PtRh [I4_1/amd, No. 141] was studied in mBEEF, where its density of states within about 0.4 eV of the Fermi level equals 1.502 states/eV per atom.

Within r2SCAN, a neutral Hf-on-Sc antisite in ScHfN [P3m1] (27-atom cell) is found to have a mean outward shift of the defect site's first shell of neighbours of -0.022 Å and a largest shift of a host atom of 0.030 Å.

Co on the Ni site in Mg2Ni3Sc3 [P6_3/mcm, No. 193] (sublattice concentration 1/12) was studied in r2SCAN, where its substitution energy equals 0.8 eV.

Au2BaS4Sn [I222, No. 23] was studied in HSE06, where its theoretical widest gap near the Fermi level equals 1.683 eV and its theoretical gap between filled and empty levels equals 1.683 eV.